Computed values

perovskite SrTiO₃:Sn (1 Sn_Ti per 8 f.u.), fully optimized at 0 GPa; HSE06 on r2SCAN+rVV10 geometries (remark: not checked against measurements); energy relative to 0.875 perovskite SrTiO3 + 0.125 perovskite SrSnO3 22.3 meV per formula unit
in-layer Te interstitial defect in free-standing ML 2H-WTe₂; r2SCAN+rVV10 (remark: the same atoms are lower as another defect; not checked against measurements); binding energy of the free neutral atom to the sheet (positive if bound) -1.05 eV
amorphous oxide with a metal composition of In:Ga:Zn = 1:1:4, O atom (bonded to 1 Ga and 3 Zn at 1.84 to 2.22 Å), pristine structure from quench run 2; r²SCAN (remark: such values missed their lab check; a learned potential made the glass); quadrupole coupling C_Q of ¹⁷O -3.41 MHz; field-gradient asymmetry η 0.72
gaseous Mo(SiH3)F5⁻, doublet, anion of: pentafluoro(silyl)molybdenum; ωB97X-D3(BJ); Mo-Si distance 2.512 Å; shortest Mo-F distance (center to ligand) 1.858 Å; longest Mo-F distance (center to ligand) 1.931 Å; smallest F-Mo-F angle 78 degrees; largest F-Mo-F angle 170 degrees; smallest F-Mo-Si angle 68 degrees
amorphous oxide with a metal composition of In:Ga:Zn = 4:1:1, O atom (bonded to 4 In; 2.34 Å from the defect) at interstitial H (charge +1; as a hydroxyl; nearest metals In at 2.7 Å, In at 2.7 Å, In at 2.8 Å, In at 3.0 Å and In at 3.1 Å); HSE06 on r2SCAN geometries (remark: such values missed their lab check; a learned potential made the glass; the structure isn't a minimum in HSE06; includes a lasting rearrangement of the glass); quadrupole coupling C_Q of ¹⁷O 3.26 MHz
an isolated pair of neutral Cu atoms, lowest electronic state found, relative to the separate atoms; scalar-relativistic LDA (remark: not checked against measurements); interaction energy (0.25 Å apart) 8777.4 eV; interaction energy (0.3 Å apart) 5693.0 eV; interaction energy (0.35 Å apart) 3896.0 eV; interaction energy (0.4 Å apart) 2619.4 eV; interaction energy (0.45 Å apart) 1795.6 eV; interaction energy (0.5 Å apart) 1266.1 eV
β-Si3N4 [P63/m], Hg on Si's site, in its lowest form at each charge; HSE (remark: the supercell may bias an open shell's anisotropy; not checked against measurements); lowest principal value of the elastic dipole (positive if it expands the crystal) (charge -1, Fermi level at the valence band top) 16.7 eV; middle principal value of the elastic dipole (positive if it expands the crystal) (charge -1, Fermi level at the valence band top) 28.4 eV; highest principal value of the elastic dipole (positive if it expands the crystal) (charge -1, Fermi level at the valence band top) 29.0 eV
silver in place of an titanium atom in amorphous Ti₃₅Al₁₅N₅₀, mean value over the sites sampled; PBEsol on r2SCAN geometries (remark: not checked against measurements; a learned potential made the glass); substitution energy (against bulk Ag and bulk Ti) 3.79 eV
scandium solute at the Σ5 (310)[001] coincidence-site-lattice symmetric tilt boundary in bcc molybdenum, 1 solute atom per 0.78 nm²; r²SCAN (remark: not checked against measurements); free-surface segregation energy from a substitutional site in bulk Mo (negative if bound) (solute at its most stable site on either fracture surface) -1.71 eV
In-substituted GaN in the zinc blende structure, with an In cation site fraction of 16.7%, zero stress, one Ga₄₀In₈N₄₈ special quasirandom structure (SQS); HSE06 on r2SCAN+rVV10 geometries (remark: this method missed its lab check); calculated band gap (counting any defect levels) 2.4 eV
diamond-cubic germanium, Ni_Ge, spin state with total moment 1 μB for defect charge -1 and 2 μB for defect charge -2; HISS (remark: the spin is unsure; such values missed their lab check); emission width at 0 K (electron capture at charge -1) 0.08 eV; emission width at 0 K (hole capture at charge -2) 0.06 eV
second transition state in the aqueous cleavage of the Ge-O bond of Ge(OH)3-OGeH3 (a cluster model of GeO2) by acid hydrolysis with H3O⁺, 3 further explicit waters, etchant at 1 mol/L, associative path; at this point: Ge-O breaks and 2 H transfers; B3LYP-D4/C-PCM; Ge-O distance (bond to the leaving group) 2.104 Å; magnitude of the imaginary frequency 512 cm-1
periodic stack of TiO₂ and SiO₂ (101) layers sharing one rutile lattice, period of 1 + 1 cation planes, relaxed to zero stress, P21, referred to the parent rutile axes; GGA-PBEsol (remark: not checked against measurements); lattice constant a 4.330 Å; lattice constant b 4.386 Å; lattice constant c 2.861 Å; volume per formula unit 27.17 Å³; largest deviation of a cell angle from 90° 0.8 degrees
GaN (P63mc) with Zn on 1.39% of the Ga sites (6.1×10²⁰ cm⁻³), periodic array of neutral dopants, at the undoped r2SCAN lattice, no spin-orbit coupling; r²SCAN (remark: the same calculation in HSE06 missed its lab check; the mass is rough, as the band is strongly mixed); optical effective mass of the holes 1.71 m_e; unscreened plasma energy 0.701 eV
zinc-blende ZnSe [F-43m], Cr on Zn's site; DD-RSH-CAM (remark: this method missed its lab check); highest stable charge 1 e; lowest stable charge -1 e
the gas-phase ion-pair formation e⁻ + SeOF2 → SeOF⁺ + F⁻ + e⁻; ωB97M-V//ωB97X-D3(BJ) (remark: not checked against measurements); thermochemical threshold energy at 0 K 10.23 eV
w-InN with a 180° domain wall on (101̄0), zigzag-type domain wall, IDB* configuration, strained biaxially by +2% transverse to the polar axis; GGA-PBEsol (remark: not checked against measurements; one structure has almost no gap); wall energy 181.5 mJ/m²; barrier for the whole wall to move one step 278.2 mJ/m²
Gd-doped m-ZrO₂ (P21/c), 6.25 cat% Gd, with 1.56% compensating O vacancies, 0% biaxial strain relative to the polar phase's (001) plane, lowest-energy orientation for this phase, one Zr₃₀Gd₂O₆₃ SQS cell; DFT-LDA (remark: not checked against measurements; 4f levels left out); calculated band gap (counting any defect levels) 3.6 eV
amorphous gallium-zinc oxide (1:1 Ga:Zn), Zn atom (neighbours O at 1.88, 1.99 and 2.38 Å; nearest metal Ga at 3.11 Å; 1.89 Å from the defect) with the most spin in its sphere at an O vacancy (charge +1; the missing O was bonded to 1 Ga and 3 Zn; nearest metals Zn at 1.9 Å, Zn at 2.0 Å, Zn at 2.1 Å, Ga at 2.1 Å and Ga at 3.2 Å); r²SCAN (remark: not checked against measurements; a learned potential made the glass; the isotropic part lacks core polarization; this form is never the stable one in HSE06); isotropic ⁶⁷Zn hyperfine coupling 376 MHz; principal ⁶⁷Zn hyperfine value (smallest in size) 366 MHz; principal ⁶⁷Zn hyperfine value (middle in size) 368 MHz; principal ⁶⁷Zn hyperfine value (largest in size) 392 MHz
a shorted capacitor of wurtzite Al0.67Sc0.33N (0001) between Ti-ended TiN(111) electrodes, 8 cation planes thick, ordered alloy with zigzag chains of the rarer cation, rock-salt TiN strained to fit the film, abrupt single-domain model, planes counted from the interface that the polarization points away from; r2SCAN+rVV10 (remark: not checked against measurements; the electrode is strained by up to 5.6%); out-of-plane polar cation-anion offset in cation plane 1 0.63 Å; out-of-plane polar cation-anion offset in cation plane 2 0.53 Å; out-of-plane polar cation-anion offset in cation plane 3 0.53 Å; out-of-plane polar cation-anion offset in cation plane 4 0.54 Å; out-of-plane polar cation-anion offset in cation plane 5 0.54 Å; out-of-plane polar cation-anion offset in cation plane 6 0.54 Å
N on O's site with added H near the interface of amorphous Al2O3 on amorphous InGaZnO4, 2.7 Å into the amorphous InGaZnO4 from interface 2; HISS (remark: one site in one model; a metastable level in HSE06; the same calculation in HSE06 missed its lab check); transition level above valence band of amorphous InGaZnO4 (+1/0) 1.55 eV
reaction of adsorbed Ta(CH₃)₃(NH₂)Cl₂ with adsorbed H to form adsorbed Ta(CH₃)₂(NH₂)Cl₂ and CH₄ on the N-terminated (101̄1) surface of ε-TaN; harmonic transition-state theory on r2SCAN+rVV10//rev-vdW-DF2 (remark: the same calculation in rev-vdW-DF2 missed its lab check on barriers; a bond is so stretched that an adsorbate may be little more than its pieces; a pose with a barely broken bond is lower; the barrier may be far too high, as the path may not begin at the reactant's lowest pose; the path may not begin at the reactant's pose); log10 of the forward rate constant in s⁻¹ (200 °C, per site at unit coverages) -2.2; log10 of the forward rate constant in s⁻¹ (300 °C, per site at unit coverages) 0.6; log10 of the forward rate constant in s⁻¹ (400 °C, per site at unit coverages) 2.5
reaction Hf(HN(CH3)2)N* → HfN* + HN(CH3)2* on Hf/N-terminated HfN(100); harmonic transition-state theory on rev-vdW-DF2 (remark: this method missed its lab check on barriers; the program warned about an electronic state); log10 of the forward rate constant in s⁻¹ (200 °C) 4.9; log10 of the forward rate constant in s⁻¹ (300 °C) 6.2; log10 of the forward rate constant in s⁻¹ (400 °C) 7.1; log10 of the backward rate constant in s⁻¹ (300 °C, per site at unit coverages) 7.3
MoOBr* → MoO* + Br* on the Si-terminated (101̄1) surface of hexagonal MoSi₂; r2SCAN+rVV10//rev-vdW-DF2 (remark: this method puts whole depositions too far uphill; the surface itself rearranges); reaction energy (each species adsorbed separately) 0.27 eV